- *MoCl$_5$ → *MoCl$_4$ + *Cl on Mo(110) predosed with chlorine to 8.0 atoms nm⁻², surface cell area 1.12 nm²: RPBE//rev-vdW-DF2 (remark: the layer rearranges into a higher form than its reference, and a lower one may exist; an adsorbed state may be short-lived; the barrier may be too high, as the path starts above the reactants' lowest state; the barrier may be too low, as DFT didn't follow the whole path; the top lies below the separated reactants or products) reverse activation barrier from the separately adsorbed products -0.55 eV